Computed values

Q: What does r2SCAN+rVV10 give for HF adsorbed on W(110), with half a layer of O in threefold hollows (2×1) (coverage 0.88 per nm², intact)?
A: The shortest bond length between an F atom of the adsorbate and an W atom of the surface is 2.41 angstrom, the shortest donor-H-to-acceptor distance in F-H···O hydrogen bonds from the adsorbate is 1.57 angstrom and the maximum change in F–H bond length upon adsorption is 0.052 angstrom.